Q: What does ωB97M-V//ωB97X-D3(BJ) give for gaseous MoCl5(OSiMe3) (name: pentachloro(trimethylsiloxo)molybdenum)?
A: The Mo 4d character of the added electron's orbital in the geometry-optimised anion is 60 %, the Cl 3p character of the added electron's orbital in the geometry-optimised anion is 37 % and the root-mean-square (RMS) radius of the orbital occupied by the extra electron in the geometry-optimized anion is 1.8 Å.